Computed values

compound, space group, method, plasma frequency ωp along a [eV], plasma frequency along the b axis [eV], plasma energy along the c direction [eV]
KIrSi, P4/nmm, r2SCAN, 2.73, 2.73, 0.12